When Br<sub>I</sub> in ZrVI<sub>6</sub> in P-31m (1-in-18 replacement) is calculated with r²SCAN (remark: not the ground state), the total magnetic moment per cell is 9 Bohr magnetons and the max. atomic spin moment m<sub>s</sub> is 2.646 Bohr magnetons.